{"compound": "TiW2S2Se4", "space_group": "P3m1", "method": "LDA", "volume per atom [Å3/atom]": 19.4}